DFT results

crystal & symmetry & case & method & result \\
\hline
RuAu3P3 & P1 & - & r2SCAN+rVV10 & formation energy per atom -0.3 eV per atom \\
Hf2FeRh2Sn2 & P-4m2 & double counting: fixed, bands: r2scan, kelvin: 600 & r2SCAN+DMFT at 600 K with a fixed double counting & smaller of the magnetic-ion shares of the valence and conduction band edge states in DMFT, taken as 0 when no gap exists or a wide band sets it 0.00 % \\